We ran rVV10 on TiV2Se6 in C2/m and found that its lowest zone-center optical phonon frequency (negative if imaginary) is 72.50 1/cm.
When hexagonal TiNbAlN in P-6m2, #187 is calculated with PBEsol, the lowest zone-center optical phonon frequency (negative if imaginary) is 90.09 1/cm.
We ran PBEsol on rhombohedral BiInF6 in R-3, #148 and found that its lowest zone-center optical phonon frequency (negative if imaginary) is 70.91 1/cm.
We ran PBEsol on orthorhombic K2TlPO4 in Imm2, #44 and found that its lowest zone-center optical phonon frequency (negative if imaginary) is 28.22 1/cm.
When orthorhombic Ti2Pt3 in Cmcm, #63 is calculated with PET-MAD-S 1.6 (machine-learned potential), the lowest zone-center optical phonon frequency (negative if imaginary) is 56.24 1/cm.
When monoclinic yttrium disulfide in C2/m, #12 is calculated with PET-OMat-S (machine-learned potential), the lowest zone-center optical phonon frequency (negative if imaginary) is 83.93 1/cm.
When hexagonal NbPdSi in P-62m, #189 is calculated with PET-OMat-S (machine-learned potential), the lowest zone-center optical phonon frequency (negative if imaginary) is 90.88 1/cm.
When orthorhombic LaRhAl2 in Cmcm, #63 is calculated with MACE-MPA-0 (machine-learned potential), the lowest zone-center optical phonon frequency (negative if imaginary) is 61.41 1/cm.
When orthorhombic Ti3Ru in Cmcm, #63 is calculated with PBEsol, the lowest zone-center optical phonon frequency (negative if imaginary) is 124.6 1/cm.
We ran PBEsol on orthorhombic YPdGe2 in Cmcm, #63 and found that its lowest zone-center optical phonon frequency (negative if imaginary) is 43.36 1/cm.
When Ir5RhAl6 in Cmmm is calculated with SevenNet-0 (machine-learned potential), the lowest zone-center optical phonon frequency (negative if imaginary) is 52.34 1/cm.
When hexagonal Y3Pd3Ag2 in P63/mcm, #193 is calculated with PET-OMAD-S (machine-learned potential), the lowest zone-center optical phonon frequency (negative if imaginary) is 33.56 1/cm.
When tetragonal ZrW4Mo5 in P4/mmm, #123 is calculated with PET-MAD-S 1.6 (machine-learned potential), the lowest zone-center optical phonon frequency (negative if imaginary) is 46.97 1/cm.
We ran PET-MAD-S 1.6 (machine-learned potential) on orthorhombic Cs2HgBr in Cmcm, #63 and found that its lowest zone-center optical phonon frequency (negative if imaginary) is 15.18 1/cm.
We ran MACE-MPA-0 (machine-learned potential) on cubic CaLaInGa in F-43m, #216 and found that its lowest zone-center optical phonon frequency (negative if imaginary) is 76.51 1/cm.
When HfTiB4 in I-4m2 is calculated with PBEsol, the lowest zone-center optical phonon frequency (negative if imaginary) is 249.5 1/cm.